First-principles data

At the LDA level, AbA BcB CaC AbA BcB CaC AbA BcB-stacked 8-layer MoS<sub>2</sub> (registry given bottom first, anions in caps) (remark: not checked against measurements) shows a perpendicular separation of neighbouring atomic planes across the gap between layers 1 and 2 from the bottom of 2.893 Å, a perpendicular separation of neighbouring atomic planes across the gap between layers 2 and 3 from the bottom of 2.894 Å, a perpendicular separation of neighbouring atomic planes across the gap between layers 3 and 4 from the bottom of 2.895 Å, a perpendicular separation of neighbouring atomic planes across the gap between layers 4 and 5 from the bottom of 2.894 Å, a perpendicular separation of neighbouring atomic planes across the gap between layers 5 and 6 from the bottom of 2.895 Å and a perpendicular separation of neighbouring atomic planes across the gap between layers 6 and 7 from the bottom of 2.894 Å.